Simulation summary

## gaseous OsOF4, name: tetrafluorooxoosmium
ωB97M-V//ωB97X-D3(BJ) results
Os 5d share of the extra electron's orbital in the relaxed anion: 55 %
O 2p share of the extra electron's orbital in the relaxed anion: 28 %
F 2p share of the extra electron's orbital in the relaxed anion: 14 %
root-mean-square radius of the extra electron's orbital in the relaxed anion: 1.4 Å